Calculated properties

Ce2TeI2, sheet, two layers, parallel, I over Te by LDA (VWN) -> net moment 0.45 μB/atom